First-principles data

Au2GeO3 in No. 9
functional: DFT-LDA
remark: doubtful: it relaxed to a cell whose proportions differ from the given one's by over 8%
formation energy: -0.72 eV per atom

In4Ga2Sb5P in C2
functional: PET-OMat-S (machine-learned potential)
formation energy: 0.05 eV per atom

ZnAl2Ba12 in No. 87
functional: r²SCAN+SOC
remark: doubtful: it includes the strain energy of another functional's geometry
formation energy: -0.08 eV per atom

AlCoRh2 in No. 225
functional: DFT-LDA
remark: doubtful: it includes the strain energy of another functional's geometry
formation energy: -0.40 eV per atom

PdRb2H4 in No. 136
functional: AM05
remark: doubtful: it includes the strain energy of another functional's geometry
formation energy: -0.37 eV per atom

NbZr3Hf in No. 2
functional: optB88-vdW
remark: doubtful: it includes the strain energy of another functional's geometry
formation energy: 0.04 eV per atom

Mo3TaSeS5Te2 in No. 8
functional: rev-vdW-DF2
remark: doubtful: it includes the strain energy of another functional's geometry
formation energy: -0.81 eV per atom

Sn6Ru4Y in No. 121
functional: MACE-MPA-0 (machine-learned potential)
formation energy: -0.33 eV per atom